Compound & Symmetry & Theory & Remark & Magnetic moment per atom [μB per atom] \\
\hline
KOsF$_6$ & R-3m, No. 166 & DFT (LDA) & - & 0.38 \\
Zn$_2$Mn$_2$S$_3$Te & Pm, No. 6 & HSEsol & - & 0.00 \\
SrMn$_2$C$_2$ & I4/mmm, No. 139 & DFT-r2SCAN & - & 0.82 \\
Ru$_2$W$_3$CN$_4$ & P3m1, No. 156 & DFT-PBEsol & - & 0.05 \\
antiperovskite Mn$_3$ZnN & - & DFT-r2SCAN & doubtful: two programs disagree under PBEsol & 2.04 \\
CrSe$_2$ & Pa-3, No. 205 & DFT (LDA) & - & 0.71 \\
FeSe & P63/mmc & OFR2 & - & 1.18 \\
Ni$_7$Ag & Fm-3m, No. 225 & DFT-r2SCAN & - & 0.61 \\